formula	symmetry	system	method	result
GaGeO3	P21/c	(100) surface	DFT-r2SCAN	surface energy 0.5 J/m2
Mg3Sb2(10-11) on top of Cu2CdGeTe4(001)	-	-	r2SCAN+rVV10	work of separation 0.593 J/m²; shortest distance across 2.56 Å; interface dipole -0.589 eV
2D heterostructure PtS2/TiNBr	-	-	r2SCAN+rVV10 with HSE06 band edges	electron barrier from the lower sheet into the upper 1.06 eV
ZnTe(110) on top of Na2Se(111), fit 3	-	-	r2SCAN+rVV10	work of separation 0.193 J/m²; shortest distance across 3.09 Å; interface dipole 0.285 eV
SrTiN2(001)/CuSbS2(001) heterojunction	-	-	r2SCAN+rVV10 with HSE06 band edges	valence offset (film less substrate) 1.06 eV; conduction offset (film less substrate) 1.34 eV
TbMg(100) on top of hexagonal ZnS(10-10) [4H polytype]	-	-	r2SCAN+rVV10	shortest distance across 2.65 Å; interface dipole -1.17 eV
La2O2Se(01-11) on top of Nb2Se9(001)	-	-	r2SCAN+rVV10	work of separation 0.380 J/m²; shortest distance across 3.09 Å; interface dipole -0.840 eV
Li2S(111) on top of K2O(111)	-	-	r2SCAN+rVV10	work of separation 0.548 J/m²; shortest distance across 1.78 Å; interface dipole 0.980 eV
hexagonal CdSe(0001)A on top of PbSe(111)	-	-	r2SCAN+rVV10	work of separation 0.587 J/m²; shortest distance across 2.69 Å; interface dipole 0.532 eV
Fm-3m ScSe(100) on F-43m GaN(110)	-	-	r2SCAN+rVV10	shortest distance across 2.02 Å; interface dipole -1.08 eV
RuP2(101)/LiCoO2(10-14) heterojunction, fit 2	-	-	r2SCAN+rVV10 with HSE06 band edges	valence offset (film less substrate) 1.84 eV; conduction offset (film less substrate) -1.37 eV
LiAlSi(110) on top of BaSnO3(110)	-	-	r2SCAN+rVV10	work of separation 2.03 J/m²; shortest distance across 1.82 Å; interface dipole -0.413 eV